{"formula": "amorphous oxide of Ga and Zn in the atomic ratio 1:2", "case": "Zn atom (bonded to 4 O; 3.82 Å from the defect) at an O vacancy (charge 0; the missing O was bonded to 4 Zn; nearest metals Zn at 1.7 Å, Zn at 1.8 Å, Zn at 2.0 Å, Zn at 3.1 Å and Zn at 3.3 Å)", "xc": "r2SCAN", "remark": "not checked against measurements; a learned potential made the glass; with the core hole its sign may differ", "initial-state ΔBE(Zn 1s) vs. the Zn mean in the defect-free film [eV]": -0.12, "initial-state Zn 1s core-level shift (CLS) from the same atom's binding energy in the pristine structure [eV]": 0.07}
{"formula": "amorphous oxide of Ga and Zn in the atomic ratio 2:1", "case": "Zn atom (bonded to 5 O; 3.81 Å from the defect) at interstitial H (charge +1; as a hydroxyl; nearest metals Ga at 2.4 Å, Zn at 2.5 Å, Ga at 2.5 Å, Ga at 2.6 Å and Zn at 3.3 Å)", "xc": "r2SCAN", "remark": "not checked against measurements; a learned potential made the glass; without the cell's charged background, about 0.2 eV higher per unit of positive charge; with the core hole its sign may differ", "initial-state ΔBE(Zn 1s) vs. the Zn mean in the defect-free film [eV]": 0.07, "initial-state Zn 1s core-level shift (CLS) from the same atom's binding energy in the pristine structure [eV]": 0.04}
{"formula": "amorphous oxide of In and Zn in the atomic ratio 1:1", "case": "Zn atom (bonded to 4 O; 2.51 Å from the defect) at an O vacancy with one H 4.2 Å away (charge +1; as H on metal; the missing O was bonded to 3 In and 1 Zn; the metals nearest to the vacant site are In at 2.0 Å, In at 2.3 Å, In at 2.5 Å, Zn at 2.6 Å and Zn at 2.6 Å)", "xc": "r2SCAN", "remark": "not checked against measurements; a learned potential made the glass; without the cell's charged background, about 0.2 eV higher per unit of positive charge; with the core hole its sign may differ", "initial-state ΔBE(Zn 1s) vs. the Zn mean in the defect-free film [eV]": 0.30, "initial-state Zn 1s core-level shift (CLS) from the same atom's binding energy in the pristine structure [eV]": 0.20}
{"formula": "amorphous oxide of In and Zn in the atomic ratio 1:5", "case": "Zn atom (bonded to 3 O and 1 H; to 4 O without the defect; 1.71 Å from the defect) at an O vacancy holding one H (charge +1; as H on metal; the missing O was bonded to 4 Zn; nearest metals Zn at 1.9 Å, Zn at 2.0 Å, Zn at 2.1 Å, Zn at 3.1 Å and Zn at 3.1 Å)", "xc": "r2SCAN", "remark": "not checked against measurements; a learned potential made the glass; without the cell's charged background, about 0.2 eV higher per unit of positive charge; with the core hole its sign may differ", "initial-state ΔBE(Zn 1s) vs. the Zn mean in the defect-free film [eV]": 0.67, "initial-state Zn 1s core-level shift (CLS) from the same atom's binding energy in the pristine structure [eV]": 0.42}
{"formula": "In-Ga-Zn oxide (amorphous, 2:3:1 metal atomic ratio)", "case": "Zn atom (bonded to 4 O; 3.26 Å from the defect) at an O vacancy holding one H (charge +1; as H on metal; the missing O was bonded to 2 In and 1 Ga; nearest metals Ga at 1.9 Å, In at 1.9 Å, In at 2.5 Å, Ga at 2.9 Å and Zn at 3.0 Å)", "xc": "r2SCAN", "remark": "not checked against measurements; a learned potential made the glass; without the cell's charged background, about 0.2 eV higher per unit of positive charge; with the core hole its sign may differ", "initial-state ΔBE(Zn 1s) vs. the Zn mean in the defect-free film [eV]": -0.34, "initial-state Zn 1s core-level shift (CLS) from the same atom's binding energy in the pristine structure [eV]": 0.05}
{"formula": "amorphous In-Ga-Zn oxide (In:Ga:Zn = 3:1:2)", "case": "Zn atom (bonded to 4 O; 3.93 Å from the defect) at an O vacancy holding one H (charge -1; as H on metal; the missing O was bonded to 3 In and 1 Ga; nearest metals In at 2.0 Å, Ga at 2.1 Å, In at 2.2 Å, In at 2.2 Å and Zn at 3.3 Å)", "xc": "r2SCAN", "remark": "not checked against measurements; a learned potential made the glass; it may ionize in a larger cell; metals trap two of the electrons, and in HSE06 such forms are almost never as stable as charge +1; without the cell's charged background, about 0.2 eV higher per unit of positive charge; with the core hole its sign may differ", "initial-state ΔBE(Zn 1s) vs. the Zn mean in the defect-free film [eV]": -0.26, "initial-state Zn 1s core-level shift (CLS) from the same atom's binding energy in the pristine structure [eV]": 0.05}
{"formula": "In-Ga-Zn oxide (amorphous, 1:3:6 metal atomic ratio)", "case": "Zn atom (bonded to 4 O; 3.76 Å from the defect) at interstitial H (charge -1; as H on metal; nearest metals Zn at 1.6 Å, Zn at 1.8 Å, Zn at 2.6 Å, Ga at 2.9 Å and Ga at 3.4 Å)", "xc": "r2SCAN", "remark": "not checked against measurements; a learned potential made the glass; usually not the lowest form at this charge; includes a lasting rearrangement of the glass; without the cell's charged background, about 0.2 eV higher per unit of positive charge; with the core hole its sign may differ", "initial-state ΔBE(Zn 1s) vs. the Zn mean in the defect-free film [eV]": -0.13, "initial-state Zn 1s core-level shift (CLS) from the same atom's binding energy in the pristine structure [eV]": -0.27}
{"formula": "amorphous In-Zn oxide (In:Zn = 2:1)", "case": "Zn atom (neighbours O at 1.95, 1.97, 2.01 and 2.14 Å; nearest metal In at 3.12 Å), defect-free, quenched sample 7", "xc": "r2SCAN", "remark": "not checked against measurements; a learned potential made the glass", "initial-state ΔBE(Zn 1s) vs. the Zn mean in the defect-free film [eV]": 0.10}
{"formula": "amorphous Ga-Zn oxide (Ga:Zn = 1:5)", "case": "Zn atom (bonded to 3 O; to 4 O without the defect; 2.73 Å from the defect) at interstitial H (charge -1; as a hydroxyl; nearest metals Zn at 2.2 Å, Zn at 2.3 Å, Zn at 2.3 Å, Zn at 2.4 Å and Zn at 2.5 Å)", "xc": "r2SCAN", "remark": "not checked against measurements; a learned potential made the glass; it may ionize in a larger cell; metals trap two of the electrons, and in HSE06 such forms are almost never as stable as charge +1; without the cell's charged background, about 0.2 eV higher per unit of positive charge; with the core hole its sign may differ", "initial-state ΔBE(Zn 1s) vs. the Zn mean in the defect-free film [eV]": -0.09, "initial-state Zn 1s core-level shift (CLS) from the same atom's binding energy in the pristine structure [eV]": 0.05}
{"formula": "amorphous oxide of In and Zn in the atomic ratio 1:3", "case": "Zn atom (bonded to 4 O; 3.73 Å from the defect) at interstitial H (charge -1; as H on metal; nearest metals Zn at 1.6 Å, Zn at 1.7 Å, In at 3.0 Å, Zn at 3.0 Å and In at 3.1 Å)", "xc": "r2SCAN", "remark": "not checked against measurements; a learned potential made the glass; the structure isn't a minimum in HSE06; usually not the lowest form at this charge; without the cell's charged background, about 0.2 eV higher per unit of positive charge; with the core hole its sign may differ", "initial-state ΔBE(Zn 1s) vs. the Zn mean in the defect-free film [eV]": 0.07, "initial-state Zn 1s core-level shift (CLS) from the same atom's binding energy in the pristine structure [eV]": -0.11}
{"formula": "In-Ga-Zn oxide (amorphous, 3:1:1 metal atomic ratio)", "case": "Zn atom (bonded to 3 O; to 4 O without the defect; 3.47 Å from the defect) at an O vacancy (charge 0; the missing O was bonded to 2 In and 1 Ga; nearest metals In at 1.4 Å, Ga at 1.8 Å, In at 2.9 Å, In at 3.3 Å and Zn at 3.5 Å)", "xc": "r2SCAN", "remark": "not checked against measurements; a learned potential made the glass; includes a lasting rearrangement of the glass; with the core hole its sign may differ", "initial-state ΔBE(Zn 1s) vs. the Zn mean in the defect-free film [eV]": 0.75, "initial-state Zn 1s core-level shift (CLS) from the same atom's binding energy in the pristine structure [eV]": 0.43}
{"formula": "In-Ga-Zn oxide (amorphous, 1:1:2 metal atomic ratio)", "case": "Zn atom (with a share of the trapped electrons; neighbours O at 1.97 and 2.09 Å; nearest metal Ga at 2.42 Å; 1.5 Å from the defect) at an O vacancy with one H 3.4 Å away (charge -1; as H on metal; the missing O was bonded to 1 Ga and 3 Zn; the metals nearest to the vacant site are Zn at 1.5 Å, Ga at 1.6 Å, Zn at 2.8 Å, Zn at 3.3 Å and Zn at 3.4 Å)", "xc": "r2SCAN", "remark": "not checked against measurements; a learned potential made the glass; metals trap two of the electrons, and in HSE06 such forms are almost never as stable as charge +1; without the cell's charged background, about 0.2 eV higher per unit of positive charge; with the core hole its sign may differ", "initial-state ΔBE(Zn 1s) vs. the Zn mean in the defect-free film [eV]": 1.14, "initial-state Zn 1s core-level shift (CLS) from the same atom's binding energy in the pristine structure [eV]": 1.04}